Crystal	Symmetry	System	Method	Remark	Result
the reaction chain-C6* → CCCC* + C2* on Si-terminated tetragonal WSi2(112)	-	chain-C6: a chain of bare carbon atoms	harmonic transition-state theory on RPBE//rev-vdW-DF2	-	log10 k_fwd (s⁻¹) at 200 °C -9.2; log10 k_fwd (s⁻¹) at 300 °C -5.0; log10 k_fwd (s⁻¹) at 400 °C -2.1; log10(k_rev/s⁻¹) at 300 °C, per site at unit coverages 4.2
polar orthorhombic (Pca21) HfO2 with Y on 6.25% of the cation sites and compensating vacancies on 1.56% of the O sites	-	stress-free, one quasi-random Hf30Y2O63 cell, uniform polarization reversal through the tetragonal structure	r2SCAN	the tetragonal structure is distorted	c-axis spontaneous polarization, half the polarization change on switching 47.5 μC/cm2
Li-Ta co-doped wurtzite AlN with 16.7% Li and 16.7% Ta on the cation sites	-	fully relaxed Al32Li8Ta8N48 supercell, one special quasi-random structure	LDA	the same calculation in r2SCAN+rVV10 missed its lab check	in-plane optical dielectric constant (perpendicular to c) 5.78; out-of-plane optical dielectric constant (parallel to c) 6.33
a 4-layer stack of MoSe2 in AbA CaC BcB CbC stacking	-	sites lettered from the bottom, anions in capitals	r²SCAN+rVV10	not checked against measurements	layer-layer binding energy per vdW interface 21.84 meV/Å²; electrostatic potential difference (vacuum above minus vacuum below) 98.9 mV; out-of-plane 2D polarization (positive upward) 0.876 pC/m
α-quartz SiO2(0001) with a geminal silanol density of 9.7 nm⁻²	-	N atom (in C12H33HfN4; bonded to H, 2 C and Hf; donating an H bond to O) of reacted Hf(NEtMe)4 (turned into C12H33HfN4 (with H from the slab, on O)), 0.70 nm⁻² coverage	HSE06 ΔSCF on r²SCAN+rVV10 geometries	not checked against measurements; other products may be lower	ΔBE(N 1s) relative to N bonded to 2 C and 1 Hf in Hf(NEtMe)4(g) 2.66 eV
MoO2F2(a) → MoOF2(a) + O(a) on the Mo(111) facet	-	-	rev-vdW-DF2	this method missed its lab check	forward activation barrier from the adsorbed reactant 0.71 eV; apparent activation energy relative to the gas-phase reactant -4.78 eV
low-density amorphous InGaZnO4 (4.75 g/cm³)	-	O atom (neighbours Zn at 1.80 Å (which has 3 O), Zn at 1.84 Å (3 O), In at 2.13 Å (6 O); 3.55 Å from the defect) at an O vacancy holding one H (charge +1; as H on metal; the missing O was bonded to 2 In and 1 Zn; nearest metals In at 1.7 Å, In at 2.4 Å, Ga at 3.1 Å, Zn at 3.3 Å and In at 3.6 Å)	r²SCAN ΔSCF	not checked against measurements; a learned potential made the glass; without the cell's charged background, about 0.2 eV higher per unit of positive charge	O 1s chemical shift in binding energy, referenced to the average of all O sites in the defect-free film 0.11 eV
tetragonal rutile tin dioxide	-	N(O) defect, defect charge +2, electron spin 1/2, point symmetry ~C1	DD-PBE0 on HSE06 geometries	this charge is never the stable one	total spin-up minus spin-down population of the N atoms 0.80 electrons; total spin-up minus spin-down population of the O atoms 0.20 electrons; total spin-up minus spin-down population of the Sn atoms 0.01 electrons
reaction H2* → 2 H* on Si-terminated tetragonal MoSi2(112) precovered with 14.5 O per nm²	-	slab cell with a surface area of 1.24 nm²	harmonic transition-state theory on r²SCAN+rVV10//rev-vdW-DF2	the same calculation in rev-vdW-DF2 missed its lab check on clean surfaces' barriers; the layer has a lower arrangement that the search missed; the surface itself rearranges; may include a further rebuilding of the surface	log10(reaction probability per collision from the gas) at 300 °C, site blocking by the layer ignored -11.3
the gas-phase reaction TeMe(vinyl) → TeMe + vinyl	-	-	r²SCAN-D4//PBE0-D3(BJ)	not checked against measurements; spin-orbit coupling is treated only roughly	reaction enthalpy for bond cleavage at 298 K 243.5 kJ mol⁻¹
clean Ge(001)-(2×1) with a top layer of Si	-	reaction SiHCl3(g) → SiHCl2* + Cl* (dissociative adsorption; the two halves go to facing atoms of two dimer rows) at whichever two nearby dimer atoms give the lowest path (bare Si and bare Si), in-plane supercell area 2.56 nm²	rev-vdW-DF2//r²SCAN+rVV10	r2SCAN+rVV10 missed its lab check on barriers; a barrierless path may exist	transition-state energy relative to the adsorbed state 0.19 eV; ΔE_TS with reactants at infinite separation as reference -0.23 eV; activation energy for the back reaction 1.44 eV; overall energy barrier (largest rise from any state to a later one) 0.19 eV
amorphous gallium zinc oxide with an atomic Ga:Zn ratio of 5:1	-	Ga atom (bonded to 5 O and 1 H; to 5 O without the defect; 1.97 Å from the defect) at interstitial H (charge -1; as H on metal; nearest metals Ga at 1.7 Å, Ga at 2.0 Å, Ga at 2.5 Å, Zn at 2.9 Å and Ga at 3.1 Å)	r2SCAN	not checked against measurements; a learned potential made the glass; usually not the lowest form at this charge; without the cell's charged background, about 0.2 eV higher per unit of positive charge; with the core hole its sign may differ	initial-state chemical shift of the Ga 1s binding energy from its mean in the defect-free film -0.21 eV; change in the atom's initial-state Ga 1s binding energy on introducing the defect -0.23 eV
gas-phase dissociative ionization e⁻ + Rh(PMe3) → Rh⁺ + PMe3 + 2 e⁻	-	-	PBE0-D3(BJ)//ωB97X-D3(BJ)	not checked against measurements; an atom's spin-orbit lowering may be too small	0 K thermochemical threshold energy 9.68 eV
HCl-mediated Sc–O bond scission in the Sc2O3 model cluster Sc(OH)2(H2O)-OSc(OH)2(H2O) in water	-	via initial addition of the incoming ligand to the metal, 1 M etchant as a preformed complex, 3 added explicit waters	LC-ωPBE-D3(BJ)/SMD//B3LYP-D4	this method missed its lab check; the change with temperature is unreliable; the metal has fewer neighbors than in many solids, so may react far more easily than its film; the metal may hold too few waters; ωB97M-V's barriers on metals are below measured ones; forms with a further bridge, which can be much lower, were left out	log10 of the pseudo-first-order Eyring rate constant per bond in s⁻¹ at 80 °C and 1 mol/L preassociated etchant 3.3
alpha-TeO2	P41212	interstitial Zn	HSE06	-	nearest-neighbor Zn-O distance (charge state +2) 1.96 Å; nearest-neighbor Zn-O distance (charge state 0) 1.92 Å
a free-standing (100) film of 8 cation layers cut from tetragonal (P42/nmc) ZrO2	-	indexed on a 3.6 × 3.6 × 5.2 Å cell, with 1 NH3 taken up on each face per 37 Å² cell	PBEsol on r²SCAN+rVV10 geometries	not checked against measurements; it may have no barrier to the lower form; rough, as the bare film leaves this phase; only metastable	adsorption energy per NH3 relative to the bare film (negative if favorable) -0.520 eV